MoOF4 adsorbed on CH3-precovered Mo(110) with 7.1 CH3 per nm², A = 1.12 nm²
functional: RPBE//rev-vdW-DF2
remark: the same calculation in rev-vdW-DF2 missed its lab check on clean surfaces; the layer rearranges into a higher form than its reference, and a lower one may exist; it may split as it lands
adsorption energy difference from the bare surface (positive if weaker): 2.62 eV

H2O adsorbed on the (0001) face of ruthenium after preadsorption of 1.9 C5H4CH3 groups per nm², A = 1.59 nm²
functional: rev-vdW-DF2
remark: this method missed its lab check on clean surfaces; the clean surface's cell may differ in width
adsorption energy difference from the bare surface (positive if weaker): 0.08 eV

C2H5 adsorbed on Ir(111) precovered with 1.9 hfac per nm², 1.61 nm² cell, hfac: hexafluoroacetylacetonate
functional: RPBE//rev-vdW-DF2
remark: the same calculation in rev-vdW-DF2 missed its lab check on clean surfaces; the clean surface's cell may differ in width
adsorption energy difference from the bare surface (positive if weaker): 0.34 eV

SiH3N(CH3)2 adsorbed on Ni/Si-terminated NiSi(111) precovered with 1.3 iPr-amd per nm², 1.54 nm² cell, iPr-amd: N,N'-diisopropylacetamidinate
functional: RPBE//rev-vdW-DF2
remark: the same calculation in rev-vdW-DF2 missed its lab check on clean surfaces; an adsorbed state may be short-lived; it may split as it lands; the clean surface's cell may differ in width
adsorption energy difference from the bare surface (positive if weaker): 1.22 eV

Ni(CH2CHCH2)2 on Al/Ni-terminated NiAl(110) with 5.3 preadsorbed C2H5 per nm², A = 0.94 nm²
functional: rev-vdW-DF2
remark: this method missed its lab check on clean surfaces; the layer has a lower arrangement that the search missed; it binds differently on the clean surface
adsorption energy difference from the bare surface (positive if weaker): 0.50 eV

CH3C(C)NC_ad on the CoAl(110) facet terminated by both Al and Co and already bearing I adatoms at an areal density of 2.2 nm⁻², A = 0.91 nm²
functional: r²SCAN+rVV10//rev-vdW-DF2
remark: the same calculation in rev-vdW-DF2 missed its lab check on clean surfaces; the energy of spin polarization is rev-vdW-DF2's; the program warned about an electronic state; the slab's lower magnetic state isn't used
adsorption energy difference from the bare surface (positive if weaker): -0.15 eV

H atom adsorbed on Rh(111) precovered with 1.9 methylcyclopentadienyl (MeCp) groups per nm², A = 1.57 nm²
functional: rev-vdW-DF2
remark: this method missed its lab check on clean surfaces; the clean surface's cell may differ in width
adsorption energy difference from the bare surface (positive if weaker): 0.03 eV

SiH3CH3 adsorbed on Si-terminated tetragonal MoSi2(112) precovered with 2.4 (CH3)3CN per nm², A = 1.65 nm²
functional: r²SCAN+rVV10//rev-vdW-DF2
remark: the same calculation in rev-vdW-DF2 missed its lab check on clean surfaces; the clean surface's cell may differ in width
adsorption energy difference from the bare surface (positive if weaker): 0.03 eV

adsorbed Al(CH3)2Cl on Al-terminated Al3Ti(110) carrying 15.0 pre-adsorbed F per nm², A = 1.4 nm²
functional: rev-vdW-DF2
remark: this method missed its lab check on clean surfaces; the surface itself rearranges; the layer rearranges into a higher form than its reference, and a lower one may exist; an adsorbate has partly split; an adsorbed state may be short-lived; the layer has a lower arrangement that the search missed; may include a further rebuilding of the surface; it binds differently on the clean surface
adsorption energy difference from the bare surface (positive if weaker): -0.01 eV

WOCl4 adsorbed on Si-terminated tetragonal WSi2(112) precovered with 7.2 H per nm², 1.24 nm² cell
functional: RPBE//rev-vdW-DF2
remark: the same calculation in rev-vdW-DF2 missed its lab check on clean surfaces; the layer rearranges into a higher form than its reference, and a lower one may exist; an adsorbed state may be short-lived
adsorption energy difference from the bare surface (positive if weaker): 0.96 eV

SiH2I2_ad on the CoSi(100) facet terminated by both Co and Si and already bearing Cl adatoms at an areal density of 8.5 nm⁻², A = 1.17 nm²
functional: rev-vdW-DF2
remark: this method missed its lab check on clean surfaces; the surface itself rearranges; it may split as it lands; an adsorbate has partly split; an adsorbed state may be short-lived; it binds differently on the clean surface
adsorption energy difference from the bare surface (positive if weaker): 2.09 eV

SiH3N(CH3)2 adsorbed at 0.7 iPr-DAD nm⁻² precoverage on the Si-terminated CoSi2(111) surface, 1.49 nm² cell, iPr-dad: 1,4-diisopropyl-1,4-diazabutadiene
functional: RPBE//rev-vdW-DF2
remark: the same calculation in rev-vdW-DF2 missed its lab check on clean surfaces; it may split as it lands; the clean surface's cell may differ in width
adsorption energy difference from the bare surface (positive if weaker): 0.20 eV